DFT results

## Ta5N6 in P63/mcm
r2SCAN+rVV10//rev-vdW-DF2 results
remark: not checked against measurements
ΔHf: -1.37 eV per atom

## 3R-moly disulfide in R3m, Cu interstitial defect (Cu_i)
r2SCAN+rVV10 with HSE06 band edges + a hydrogenic model with r2SCAN's band mass results
remark: a lower state may be missing; less sure for a partly filled d or f shell
(0/1+) thermodynamic transition level above the valence band edge: 1.35 eV
(0/1+) thermodynamic transition level below the conduction band edge: 0.08 eV

## Sn(NEtMe)4 adsorbed on α-cristobalite SiO2(101) with 4.9 single silanols per nm², coverage 0.61 × 10¹⁴ cm⁻², molecular state
r2SCAN+rVV10 results
surface distortion energy: 0.38 eV
adsorbate contribution to the deformation energy: 0.33 eV
interaction energy of the deformed adsorbate and surface: -2.21 eV
non-local van der Waals contribution to the adsorption energy: -0.70 eV

## the reaction acac* + N2H4* → Hacac* + NH2NH* on Cu(111), Hacac: acetylacetone (enol), acac: acetylacetonate
harmonic transition-state theory on rev-vdW-DF2 results
remark: this method missed its lab check on barriers; a lower minimum lies just before the saddle
log10 of the forward reaction rate per site in s⁻¹ at unit coverages and 200 °C: 8.6
log10 of the forward reaction rate per site in s⁻¹ at unit coverages and 300 °C: 9.1
log10 of the forward reaction rate per site in s⁻¹ at unit coverages and 400 °C: 9.5

## NH3 on β-Si3N4(0001) with 6.0 F and 6.0 NH per nm², coverage 0.67 × 10¹⁴ cm⁻², molecular state
RPA@PBEsol//r2SCAN+rVV10 results
remark: not checked against measurements
adsorption energy (negative if bound): -0.34 eV

## decomposition of adsorbed Co(acac)2 to adsorbed Co(CH3C(O)CHC(CH2)O)(acac) and adsorbed atomic hydrogen on Co(0001), acac: acetylacetonate
rev-vdW-DF2 results
remark: this method puts whole depositions too far uphill
reaction energy at infinite separation of the adsorbed species: -0.37 eV

## clean Mo(110), reaction NH2* → NH* + H* (ligand's decomposition on a metal; following NH3 → NH2* + H), cell cross-section 1.12 nm² parallel to the surface
r2SCAN+rVV10 results
Bader charge of the reacting N atom at the transition state: -1.31 e
Bader charge of the reacting H atom at the transition state: 0.04 e

## amorphous organosilicate dielectric (SiCOH) with a CH2 bridge fraction of 0.25 (model composition Si32C16O48H32), reaction Si-O + HBr → Si-Br + H-O of one molecule with one Si-O bond, at a typical Si–O–Si linkage of 144°, breaking bond 1.62 Å, target Si bonded to 4 O, leaving O to 2 Si
PBE0-D3(BJ) on r2SCAN+rVV10 geometries results
remark: barely checked against measurements; the glass is a bond-switching model; probably about 0.2 eV too low, to judge by coupled cluster on molecules; the attacked bond doesn't fully break
saddle-point energy (isolated molecule + pristine glass taken as zero): 1.44 eV
activation energy relative to the molecule's lowest-energy state next to the bond: 1.21 eV

## adsorbed cyclo[CH2CH2CH2CHCH2CH2CHCH] on the Si-terminated PtSi(011) surface (axes b < a < c)
rev-vdW-DF2 results
remark: this method missed its lab check
formation energy referenced to gas-phase CH4 and H2: 5.40 eV

## cluster of 4 Au atoms on W(110), lowest total energy among the structures sampled, no cluster-surface reaction
PBEsol results
remark: the same calculation in r2SCAN+rVV10 missed its lab check; a larger cell may hold a lower, longer shape
cluster binding energy per atom vs. separated adatoms on the surface (positive = bound): 0.05 eV
detachment energy of one atom to an isolated adatom: 0.05 eV
E_form per atom (vs. bulk metal): -0.44 eV
average binding energy per atom of the supported cluster, free-atom reference (positive = bound): 4.17 eV
fragmentation energy, N → 2 + 2 atoms, both fragments adsorbed: 0.06 eV

## a parallel bilayer of PtSe2 on HfS2 in AbC CaB stacking, sites lettered from the bottom, anions in capitals, strained to a common lattice
rev-vdW-DF2 results
remark: not checked against measurements
potential step ΔV (upper minus lower vacuum): 99.3 mV

## clean TiN (100) facet, reaction Ru(chd)(CO)3 → Ru(chd)(CO)2* + CO* (Ru(chd)(CO)3 = tricarbonyl(1,3-cyclohexadiene)ruthenium) at a full inhibitor layer of acetic acid (bound by AcOH → C2H3O2* + ½ H2; 5.6 per nm²), less one molecule per cell,, cell footprint 1.78 nm²
r2SCAN+rVV10 results
remark: not checked against measurements; from a constrained structure, not a true saddle
ΔETS (vs. separated reactants): 0.18 eV
reaction barrier from the adsorbed state: 1.43 eV
transition-state energy difference between the inhibited and uninhibited surfaces (inhibited − uninhibited, each at its best site): 1.10 eV

## reaction of adsorbed Ru(C2H5) with adsorbed H to give adsorbed Ru and adsorbed C2H6 on the (10-11) surface of ruthenium
r2SCAN+rVV10//rev-vdW-DF2 results
remark: the same calculation in rev-vdW-DF2 missed its lab check; the saddle is only one stage's, and another may be higher; DFT didn't follow the whole path
Ea relative to separately adsorbed reactants: 1.09 eV

## CH3C(CH)C(CH2)CH3* → CH3C(C)C(CH2)CH3* + H* step on ruthenium/silicon-terminated CsCl-type RuSi(110)
r2SCAN+rVV10//rev-vdW-DF2 results
remark: not checked against measurements
reaction energy at infinite separation of the adsorbed species: 0.21 eV

## two-atom system of uncharged P and Ni in free space, spin-polarized (unrestricted), lowest state found
scalar-relativistic MP2 results
remark: unlike r2SCAN's
2M_S at R = 0.35 Å: 3
2M_S at R = 0.8 Å: 1

## adsorbate-free Si(001)-(2×1) strained biaxially by −3.0% in the surface plane, reaction Ga (second layer) + Si (top layer) → Ga (top layer) + Si (second layer) (direct exchange between the top two layers; the two bonded atoms swap places directly, with no adatom or vacancy to help), cell cross-section 2.22 nm² parallel to the surface
RPBE//r2SCAN+rVV10 results
remark: not checked against measurements
activation energy from an intermediate: 0.65 eV
activation energy of the reverse reaction: 1.37 eV

## OH- and H-passivated Si(100)-(2×1) with one of each on every dimer and the OH groups lined up on a single side of the row, reaction OH* + BuSH → SBu* + H2O (BuSH = butanethiol), 1.18 nm² supercell, gas pressure 10 Pa
transition-state theory on r2SCAN+rVV10 results
remark: this method missed its lab check on sticking probabilities
log10 of the net turnover frequency in s⁻¹ at 150 °C, neglecting competing reactions: -7.8
log10 of the net turnover frequency in s⁻¹ at 250 °C, neglecting competing reactions: -6.7
log10 of the net turnover frequency in s⁻¹ at 350 °C, neglecting competing reactions: -5.9
log10 of the net turnover frequency in s⁻¹ at 450 °C, neglecting competing reactions: -5.3

## Si2N2O (amorphous), reaction Si-N + H2 → Si-H + H-N of one molecule with one Si-N bond, for one typical Si–N bond of length 1.69 Å, Si bound to 1 O and 3 N, departing N bound to 3 Si, Si–N–Si angles of 90° and 156° to this bond
r2SCAN+rVV10 results
remark: barely checked against measurements; a learned potential made the glass; probably about 0.2 eV too low, to judge by coupled cluster on molecules; the attacked bond doesn't fully break
saddle-point energy (isolated molecule + pristine glass taken as zero): 2.80 eV
activation energy relative to the molecule's lowest-energy state next to the bond: 2.49 eV

## hafnium(IV) oxide in Pca21, N–vacancy defect pair (N_O–V_O), charge 0, spin 1/2, on the O site with 3 Hf at a mean 2.10 Å and the O site with 4 Hf at a mean 2.18 Å, about C1 symmetry, nucleus: Hf with 5 O at 2.03 to 2.24 Å and 1 N at 2.07 Å, 3.94 Å from the atom with the most spin
PBEsol on HSE06 geometries results
remark: hardly checked against measurements for such a metal; the electron may be partly the host's own; the orbital term is left out, and may be large; the isotropic part lacks core polarization
isotropic component of the ¹⁷⁷Hf hyperfine tensor: 37.5 MHz
dipolar ¹⁷⁷Hf hyperfine coupling constant T (A∥ = a_iso + 2T): 6.05 MHz

## gaseous MoH2Cl2⁻, quartet, anion of: dichlorodihydridomolybdenum
B2GP-PLYP-D3(BJ)//ωB97X-D3(BJ) results
remark: the doublet is spin-contaminated, so the true gap may differ much
electronic energy of the doublet relative to the quartet: 0.58 eV

## reaction Al(C2H5)* → Al* + C2H5* on Al-terminated RuAl(100)
r2SCAN+rVV10//rev-vdW-DF2 results
remark: this method puts whole depositions too far uphill
reaction energy at infinite separation of the adsorbed species: -0.06 eV

## amorphous oxide with a metal composition of In:Ga:Zn = 1:1:2, O atom (bonded to 1 In and 2 Ga; 3.03 Å from the defect) at an O vacancy holding two H (charge 0; as two H on metals; the missing O was bonded to 1 In, 1 Ga and 2 Zn; nearest metals In at 1.9 Å, Zn at 2.4 Å, Zn at 2.4 Å, Ga at 2.7 Å and Zn at 3.4 Å)
LAK on r2SCAN geometries results
remark: such values missed their lab check; a learned potential made the glass; includes a lasting rearrangement of the glass
¹⁷O quadrupolar coupling constant C_Q: 5.26 MHz

## bond scission of adsorbed CH3C(C)CH3 that gives CH3C(C)CH2* and H* on nickel (111)
RPBE//rev-vdW-DF2 results
remark: not checked against measurements
reaction energy at infinite separation of the adsorbed species: 0.45 eV

## gaseous Si(iPr)F3, name: trifluoro(isopropyl)silane
binary-encounter-Bethe (BEB) theory on Hartree-Fock orbitals with an ωB97M-V threshold results
remark: not checked against measurements
Maxwellian electron-impact ionization rate coefficient at Te = 2 eV: 8.2e-17 m³/s
Maxwellian electron-impact ionization rate coefficient at Te = 3 eV: 9.7e-16 m³/s
Maxwellian electron-impact ionization rate coefficient at Te = 5 eV: 8.8e-15 m³/s
Maxwellian electron-impact ionization rate coefficient at Te = 10 eV: 6.1e-14 m³/s

## single Au atom on freestanding graphene containing a C monovacancy at 2% biaxial tension, as adsorbed, periodic sheet model with 71 atoms
r2SCAN+rVV10 results
vacuum level on the atom's side minus Fermi level: 4.21 eV

## wurtzite Al0.75Sc0.25N with Be on 4.17% of the cation sites and O on 4.17% of the anion sites, stress-free, one quasi-random Al34Sc12Be2N46O2 cell, single domain
r2SCAN results
remark: not checked against measurements
stress-form piezoelectric constant (e33): 2.22 C/m²
stress-form piezoelectric constant (e31): -0.65 C/m²
stress-form piezoelectric constant (e15): -0.24 C/m²
effective piezoelectric stress coefficient e31,f of a clamped film: -1.79 C/m²

## c-diindium trioxide, F interstitial defect (F_i), ground-state configuration in each charge state
HSEsol results
remark: not checked against measurements
(1-/0) thermodynamic transition level above the valence band edge: 0.88 eV
dε(0/-1)/dP, referenced to the VBM: -9 meV/GPa
∂(E_CBM − ε(0/-1))/∂P: 44 meV/GPa

## monoclinic (P21/c) HfO2 with La on 12.5% of the cation sites and W on 6.25% of the cation sites, stress-free, one quasi-random Hf26La4W2O64 cell
r2SCAN+rVV10 results
remark: the monoclinic phase is strongly distorted
effective coordination number of La: 6.8
mean bond distance of La to its bonded neighbours: 2.395 Å
effective coordination number of Hf: 6.1
mean bond distance of Hf to its bonded neighbours: 2.109 Å
effective coordination number of W: 5.6
mean bond distance of W to its bonded neighbours: 1.906 Å

## W_S in free-standing monolayer 2H-WS2 under 2% biaxial compressive strain
dielectric-dependent range-separated hybrid r2SCAN results
remark: the same atoms are lower as another defect; such values missed their lab check
(0/1+) thermodynamic transition level above the valence band edge: 1.25 eV
(0/1+) thermodynamic transition level below the conduction band edge: 1.87 eV
vacuum-aligned ε(+1/0): -5.11 eV
(1-/0) thermodynamic transition level above the valence band edge: 2.32 eV
(1-/0) thermodynamic transition level below the conduction band edge: 0.80 eV
vacuum-aligned ε(0/-1): -4.04 eV

## amorphous oxide with a metal composition of In:Ga:Zn = 1:4:1, O atom (bonded to 1 In and 3 Ga; to 1 In and 2 Ga without the defect; 3.01 Å from the defect) at an O vacancy holding one H (charge +1; as H on metal; the missing O was bonded to 3 Ga; nearest metals Ga at 1.8 Å, Ga at 2.3 Å, Ga at 2.8 Å, Ga at 3.0 Å and Ga at 3.1 Å)
LAK on r2SCAN geometries results
remark: such values missed their lab check; a learned potential made the glass
¹⁷O quadrupolar coupling constant C_Q: 4.71 MHz

## two-atom system of uncharged Ne and Si in free space, lowest state found, head-on (180° c.m. scattering), c.m. energies
scalar-relativistic r2SCAN results
remark: not checked against measurements
minimum interatomic separation R_min in a collision at 1000 eV: 0.3416 Å
minimum interatomic separation R_min in a collision at 3000 eV: 0.2086 Å

## [Ru(HS)(H2O)5]²⁺ dissolved in water, octahedral, doublet; ligand, in any protonation state: sulfide
ωB97M-V/SMD//B3LYP-D4 with no outer waters results
Wiberg bond order from Ru to HS: 1.05
minimum Ru–water Wiberg bond order: 0.22
largest Ru–water Wiberg bond order: 0.36